formula & system & functional & remark & highest filled level relative to the polar Pca21 film's (aligned at the anions) [eV] & lowest empty level relative to the polar Pca21 film's (aligned at the anions) [eV] \\
\hline
t-HfO$_2$ (P42/nmc) & epitaxial constraint: polar phase (011), biaxial strain -1%, orientation chosen by lowest energy for this phase & HSE06 on r2SCAN+rVV10 geometries & not checked against measurements; the tetragonal cell is distorted, and is tetragonal only on average & -0.11 & -0.47 \\